Simulation summary

transition-state theory on rev-vdW-DF2//r²SCAN+rVV10 run on clean TiN(100), reaction MoO2Cl2 → MoO2Cl* + Cl* at a full inhibitor layer of butanoic acid (bound by nPrCOOH → C4H7O2* + ½ H2; 5.6 per nm²), 1.78 nm² cell, gas at 10 Pa (remark: not checked against measurements; from a constrained structure, not a true saddle; its electronic state is in doubt; with estimated vibrations) finished: log10 of the reaction probability per collision (400 °C) = -27.6
transition-state theory on optB88-vdW//r²SCAN+rVV10 run on amorphous SiO2 with 4.1 OH/nm², TiBr4 adsorbed on a full inhibitor layer of (dimethylamino)trimethylsilane (bound by SiMe3(NMe2) + H* → SiC3H9* + C2H7N; 2.8 per nm²), less one molecule per cell,, 1.45 nm² cell (remark: not checked against measurements; one patch of a glass that a learned potential made; the slab has a lower form; with estimated vibrations) finished: log10 of the rate constant of molecular desorption in s⁻¹ (250 °C) = 11.4, log10 of the rate constant of molecular desorption in s⁻¹ (400 °C) = 12.7
r²SCAN+rVV10 run on amorphous HfO2 with 6.7 OH/nm², reaction Mo(NMe2)4 → Mo(NMe2)3* + NMe2* (Mo(NMe2)4 = tetrakis(dimethylamido)molybdenum), 1.19 nm² cell (remark: a structure isn't fully relaxed; crowded by its periodic images; one patch of a glass that a learned potential made; other bonds change too) finished: Bader charge of the reacting O atom at the transition state = -1.31 e, Bader charge of the reacting Hf atom at the transition state = 2.72 e, Bader charge of the reacting Mo atom at the transition state = 1.90 e, Bader charge of the reacting N atom at the transition state = -1.22 e